Compound, System, Functional, Remark, Log10 of the uptake rate on TiN(100) over that on SiO2 (150 °C), Log10 of the uptake rate on TiN(100) over that on SiO2 (250 °C), Log10 of the uptake rate on TiN(100) over that on SiO2 (350 °C)
bare TiN(100) versus amorphous SiO2 with 4.1 OH per nm², "initial uptake of HfCl4 after the inhibitor butylphosphonic acid (100 Pa; a full layer wherever it stays), precursor at 10 Pa", transition-state theory on rev-vdW-DF2//r2SCAN+rVV10 (no better than guessing on published processes), "this method missed its lab check on sticking probabilities; first steps on ideal surfaces, not a film's selectivity; one patch of a glass that a learned potential made; the slab has a lower form; this approach missed its lab check on selectivity; uptake on SiO2 may be too high; uptake on TiN(100) may be too low", -63.6, -52.4, -44.7